DFT results

According to rev-vdW-DF2, free-standing 2H-WSe₂ monolayer with Sc at the Se site (remark: not checked against measurements) has an E_f^0 (hcp Sc and solid Se references) of 2.12 eV.

At the r2SCAN+rVV10 level, Nb on Mo's site beside Cl on S's site in free-standing monolayer 2H-MoS2 (remark: a lower bound, as the guest's own compounds aren't counted; not checked against measurements) shows a defect formation energy (DFE) for charge state 0 (Mo-rich, Nb source: bcc Nb, Cl source: Cl₂ gas) of -2.52 eV and a defect formation energy (DFE) for charge state 0 (S-rich, Nb source: bcc Nb, Cl source: Cl₂ gas) of -3.91 eV.

According to r2SCAN+rVV10, Zn on In's site beside a vacancy of Se in free-standing monolayer InSe (remark: not checked against measurements) has a formation energy when neutral (from hcp Zn, solid In and solid Se) of 2.95 eV.

According to HSE06, Cl/2H-WS₂ (adatom on a free-standing monolayer, εxx = εyy = +2%) (remark: not checked against measurements) has a neutral defect formation energy referenced to Cl₂ gas of 0.79 eV.

At the HSE06 level, the Ga_Sn + V_S complex in suspended monolayer 1T-SnS₂ (remark: a lower bound, as the guest's own compounds aren't counted; not checked against measurements) shows a neutral defect formation energy under Sn-rich conditions, with μ_Ga referenced to solid Ga of 0.54 eV and a neutral defect formation energy under S-rich conditions, with μ_Ga referenced to solid Ga of -0.14 eV.

At the rev-vdW-DF2 level, Ag on Mo's site in free-standing monolayer 2H-MoSe2 (remark: a lower bound, as the guest's own compounds aren't counted; not checked against measurements) shows an energy of formation when neutral, molybdenum-rich, taking silver from its fcc crystal of 5.59 eV and an energy of formation when neutral, selenium-rich, taking silver from its fcc crystal of 3.74 eV.